Calculated properties

At the r²SCAN level, an In atom (bonded to 5 O; 2.32 Å from the defect) at an O vacancy with one H 4.3 Å away (charge -1; as H on metal; the missing O was bonded to 2 In and 1 Ga; the metals nearest to the vacant site are In at 1.8 Å, In at 2.0 Å, In at 2.2 Å, In at 2.3 Å and In at 3.8 Å) in amorphous In-Ga oxide (In:Ga = 2:1) (remark: such values missed their lab check, which had only other elements; a learned potential made the glass; it may ionize in a larger cell; metals trap two of the electrons, and in HSE06 such forms are almost never as stable as charge +1) shows a ¹¹⁵In quadrupolar coupling constant C_Q of 195 MHz and a η_Q of 0.73.
At the LAK on r2SCAN geometries level, an In atom (with a share of the trapped electrons; neighbours O at 2.10, 2.15 and 2.34 Å; nearest metal In at 2.91 Å; 3.73 Å from the defect) at interstitial H (charge -1; as a hydroxyl; nearest metals Zn at 2.4 Å, In at 2.5 Å, Zn at 2.6 Å, In at 2.7 Å and Zn at 2.7 Å) in amorphous In-Zn oxide (In:Zn = 1:2) (remark: such values missed their lab check, which had only other elements; a learned potential made the glass; it may ionize in a larger cell; metals trap two of the electrons, and in HSE06 such forms are almost never as stable as charge +1) shows a ¹¹⁵In quadrupolar coupling constant C_Q of 317 MHz and a η_Q of 0.54.
According to HSE06 on r2SCAN geometries, an In atom (bonded to 5 O; 3.03 Å from the defect) at interstitial H (charge -1; as a hydroxyl; nearest metals Zn at 2.5 Å, Zn at 2.7 Å, In at 2.8 Å, In at 2.8 Å and In at 3.0 Å) in indium zinc oxide (amorphous, 1 In per 1 Zn) (remark: such values missed their lab check, which had only other elements; a learned potential made the glass; it may ionize in a larger cell; metals trap two of the electrons, and in HSE06 such forms are almost never as stable as charge +1; the sign means little, as η is near 1) has a ¹¹⁵In quadrupolar coupling constant C_Q of -173 MHz.
According to r²SCAN, an In atom (bonded to 5 O; to 4 O without the defect; 3.12 Å from the defect) at interstitial H (charge -1; as H on metal; nearest metals Zn at 1.7 Å, In at 2.2 Å, In at 2.4 Å, Zn at 3.1 Å and In at 3.1 Å) in indium zinc oxide (amorphous, 5 In per 1 Zn) (remark: such values missed their lab check, which had only other elements; a learned potential made the glass; usually not the lowest form at this charge; includes a lasting rearrangement of the glass) has a ¹¹⁵In quadrupolar coupling constant C_Q of -55 MHz and a η_Q of 0.85.